First-principles data

CrLi4N3 (#12); HSE; theoretical least direct gap: 2.02 eV
LaLi3Sb2 (#164); HSE; theoretical least direct gap: 1.12 eV
UO2I2 (#65); HSE06+D3; theoretical least direct gap: 2.23 eV; theoretical band gap with spin-orbit coupling: 1.83 eV; density: 5.88 g/cm³; energy above competing phases: 152 meV/atom
AuCuF6 (#148); r²SCAN; theoretical least direct gap: 0.43 eV
matlockite-type SrClF (#129); PBE0; theoretical least direct gap: 8.10 eV; density: 3.94 g/cm³; energy above competing phases: -36 meV/atom
TlAlSe3 (Cc); HSEsol; theoretical least direct gap: 2.45 eV; density: 5.62 g/cm³; energy above competing phases: 36 meV/atom
KN3 (#123); HSE; theoretical least direct gap: 4.87 eV
ScLi3P2 (#164); r²SCAN; theoretical least direct gap: 1.13 eV